First-principles data

- Li/Nb co-substituted wurtzite GaN with cation-site fractions of 12.5% Li and 12.5% Nb, single-domain, fully relaxed Ga₃₆Li₆Nb₆N₄₈ supercell, one special quasi-random structure: DFT-HSE06 (remark: not checked against measurements) 31 component of the piezoelectric stress tensor e -0.54 C m⁻², 15 component of the piezoelectric stress tensor e -0.17 C m⁻², e31,eff of a substrate-clamped thin film -0.33 C m⁻²
- iridium (space group Fm-3m), Ru_Ir: DFT-r2SCAN Ru Bader charge 0.38 e, Ru site moment, m(Ru) 0.0 μ_B, Ω_rel -0.7 Å³, nearest Ru–Ir separation 2.71 angstrom
- beta-silicon nitride (space group P6₃/m), Pt_Si, charge +1, spin 1/2, about Cs symmetry, nucleus: N with 2 Si at 1.76 Å and 1 Pt at 2.00 Å, 2.0 Å from the atom with the most spin: DFT-HSE06 PAW-sphere p spin population of the atom 0.064 electrons
- the gas-phase ion-pair formation e⁻ + GeCl(NH2)2 → Ge(NH2)2⁺ + Cl⁻ + e⁻: r²SCAN-D4//ωB97X-D3(BJ) (remark: not checked against measurements) thermochemical threshold at 0 K 7.14 eV